Calculated properties

Task: estimate the PBE+D3 result for a neutral Ca vacancy (V_Ca) in CaLaAlO4 (space group I4mm) (supercell of 35 atoms).
Answer: largest spin moment on one atom 0.198 μB

Q: What does PBE give for substitutional Pt on the Pd site (Pt_Pd) in GdPd2P2 (space group I4/mmm) (substituted fraction x = 1/10)?
A: The density of states within about 0.4 eV of the Fermi level is 0.561 states/eV per atom, the spin polarisation near the Fermi level is -41.86 %, the net spin moment of the cell is 34.45 μB and the largest spin moment on one atom is 6.893 μB.

Task: estimate the PBE result for a (010) slab of ZrTa (space group Cmmm) (thickness t = 14.3 Å).
Answer: work function 4.00 eV

Q: What does r2SCAN give for Ba substituting for K in KO3Br (space group R3m) (25% Ba) (remark: doubtful)?
A: The lattice constant a is 5.932 Å and the lattice constant c is 7.933 Å.

Q: What does LDA give for a sheet of W2MoS5Se (space group Cm) (number of layers: 1) (remark: doubtful)?
A: The electron affinity is 4.26 eV.

Q: What does PBEsol give for a (110) slab of D03 Fe3Si (thickness t = 7.9 Å)?
A: The work function is 4.91 eV.

Task: estimate the PBE result for TiNb3Al2C2 (space group P3m1).
Answer: density of states within about 0.4 eV of the Fermi level 0.371 states/eV per atom

Task: estimate the PBE+D3(BJ) result for W3MoS8 (space group Imm2).
Answer: volume 17.4 Å³ per atom

Task: estimate the LDA result for Fe3Ni2 (space group C2/m).
Answer: density of states within about 0.2 eV of the Fermi level 0.995 states/eV per atom, spin polarisation near the Fermi level -63.14 % and largest spin moment on one atom 2.641 μB
In experiments on Fe0.6Ni0.4 (alloy, Fm-3m), the ordered moment is 2.44 μB (polycrystal, for Fe, 298 K, disordered, neutron scattering).

Q: What does LDA give for a sheet of In2SbI (space group P6_3mc) (number of layers: 1)?
A: The calculated smallest direct gap is 0.865 eV.

Task: estimate the r2SCAN result for the neutral Cl self-interstitial (Cl_i) in α-CsCl (space group Pm-3m) (supercell of 32 atoms).
Answer: net spin moment of the cell 1 μB and largest spin moment on one atom 0.251 μB

Task: estimate the PBE result for the (110) surface of SnGe (space group F-43m) (6.5 Å film, hydrogen-capped).
Answer: electron affinity 3.41 eV